Computed values

Q: What does r2SCAN give for a Zn atom (bonded to 4 O; 3.44 Å from the defect) at an O vacancy holding one H (charge +1; as H on metal; the missing O was bonded to 2 In and 1 Ga; nearest metals Ga at 1.9 Å, In at 2.4 Å, In at 2.9 Å, Zn at 3.3 Å and Zn at 4.0 Å) in InGaZnO4 (amorphous, low density, 4.75 g/cm³) (remark: not checked against measurements; a learned potential made the glass; without the cell's charged background, about 0.2 eV higher per unit of positive charge; with the core hole its sign may differ)?
A: The initial-state Zn 1s core-level shift (CLS) from the mean Zn binding energy in the defect-free film is -0.15 eV and the initial-state Zn 1s core-level binding energy shift relative to the same atom in the defect-free structure is 0.58 eV.